Simulation summary

elemental ruthenium (Ru), interstitial boron (B_i) diffusion, path: the lowest for long-range travel along one line by RPBE => migration energy ΔEm 1.68 eV
Al3Lu in #221, Lu_i center by DFT-r2SCAN (remark: this method missed its lab check on diffusion in compounds; its lowest form is Lu on Al's site plus Al interstitial; a lower path may exist) => migration energy ΔEm 0.65 eV, Q (formation plus migration), stoichiometric crystal at 300 °C 4.38 eV, migration barrier Em (reference: lowest metastable intermediate on the minimum-energy path) 0.61 eV